1. amorphous SiO₂ with a methylated surface, used as a model of SiOCH, having 2.8 Si-CH₃ and 1.4 OH per square nanometer, reaction CF3COOH → O2CCF3* + H* (opening one of the surface's Si-O bonds), A = 1.45 nm², P = 10 Pa: transition-state theory on r2SCAN+rVV10 (remark: this method missed its lab check on sticking probabilities; one patch of a glass that a learned potential made; the product can fall back, so it assumes a further step that takes 1 s; the slab may have a lower form; with estimated vibrations) log₁₀ of the net reaction rate per surface site (s⁻¹) at 150 °C, side reactions ignored -16.4, log₁₀ of the net reaction rate per surface site (s⁻¹) at 250 °C, side reactions ignored -16.0, log₁₀ of the net reaction rate per surface site (s⁻¹) at 350 °C, side reactions ignored -15.7, log₁₀ of the net reaction rate per surface site (s⁻¹) at 450 °C, side reactions ignored -15.5
2. a-Si₃N₄ with 4.3 NH₂/nm² and 4.3 NH/nm², reaction OctPO3H2 → C8H18O3P* + H* (by O-H scission, opening one of the surface's Si-N bonds; OctPO3H2 = octylphosphonic acid), A = 2.33 nm², P = 10 Pa: transition-state theory on ωB97M-V//r2SCAN+rVV10 (remark: r2SCAN+rVV10 missed its lab check on sticking probabilities; a higher saddle may lie on the way; its edge-sharing tetrahedra may be unusually reactive; one patch of a glass that a learned potential made; the product can fall back, so it assumes a further step that takes 1 s; the slab has a lower form) log₁₀ of the net reaction rate per surface site (s⁻¹) at 150 °C, side reactions ignored 2.9, log₁₀ of the net reaction rate per surface site (s⁻¹) at 250 °C, side reactions ignored 2.0, log₁₀ of the net reaction rate per surface site (s⁻¹) at 350 °C, side reactions ignored -0.9, log₁₀ of the net reaction rate per surface site (s⁻¹) at 450 °C, side reactions ignored -3.1
3. Ru (0001), bare, reaction [C5H14NSi]* + Ti(NMe2)4 → NMe2* + [C5H14NSi]Ti(NMe2)3* (Ti(NMe2)4 = tetrakis(dimethylamido)titanium) at a full inhibitor layer of (dimethylamino)trimethylsilane (bound by SiMe3(NMe2) → SiC5H14N* + ½ H2; 1.9 per nm²), A = 1.57 nm², P = 10 Pa: transition-state theory on optB88-vdW//r2SCAN+rVV10 (remark: not checked against measurements; from a constrained structure, not a true saddle; with estimated vibrations) log₁₀ of the net reaction rate per surface site (s⁻¹) at 150 °C, side reactions ignored -23.0, log₁₀ of the net reaction rate per surface site (s⁻¹) at 250 °C, side reactions ignored -20.0, log₁₀ of the net reaction rate per surface site (s⁻¹) at 350 °C, side reactions ignored -19.0